crystal	space group	case	method	remark	result
InRh2Nb2Sb	#122	neutral Nb vacancy, 24-atom cell	r²SCAN	-	mean outward shift of the defect site's first shell of neighbours 0.072 Å; largest shift of a host atom 0.110 Å
Ga4PAs2Sb	Amm2	Ge substituting for P, 1 in 4	r²SCAN	-	lattice constant a 4.061 Å; lattice constant b 8.082 Å; lattice constant c 11.57 Å; mean distance from the doped site to its 4 nearest neighbours 2.471 Å; change in volume per atom 0.620 %
(100)-oriented MoHfV2O8 surface	#35	9.8 Å film	LDA	doubtful: it includes the strain energy of another functional's geometry	surface energy 1.22 J/m²
FeV2	#164	-	r²SCAN	-	lattice constant a 4.072 Å; lattice constant c 4.977 Å; density 7.329 g/cm³; mean distance to the nearest neighbour 2.468 Å; shortest distance between two atoms 2.459 Å
Ca3Rh8In	Cm	neutral Ca vacancy (next to 3 Ca, 1 In and 12 Rh), 36-atom cell	rev-vdW-DF2	-	density of states within about 0.4 eV of the Fermi level 1.125 states/eV per atom
W2C	P-31m	Ti substituting for W, 1 in 18	GGA-PBEsol	-	density of states within about 0.4 eV of the Fermi level 0.518 states/eV per atom
(11-20)-oriented HNiOCl surface	#186	8.3 Å film	r²SCAN	-	electron affinity 4.90 eV
BiRu2Ba3O9	#164	substitutional N on the O site (next to 1 Ru), 1 in 18	GGA-PBEsol	-	density of states within about 0.4 eV of the Fermi level 0.554 states/eV per atom
Ni8N	#225	-	GGA-PBEsol	without LO-TO splitting	highest zone-center phonon 619 cm⁻¹
Ga2PdRu	#225	-	GGA-PBEsol	without LO-TO splitting	highest zone-center phonon 196 cm⁻¹
OsLaRa2O6	#225	neutral O vacancy, 30-atom cell	r²SCAN	not the ground state	net spin moment of the cell 9 μB; largest spin moment on one atom 1.651 μB
(11-20)-oriented Sn2Ni3Zr2 surface	#160	6.5 Å film	HSE	-	density of states within about 0.2 eV of the Fermi level 0.559 states/eV per atom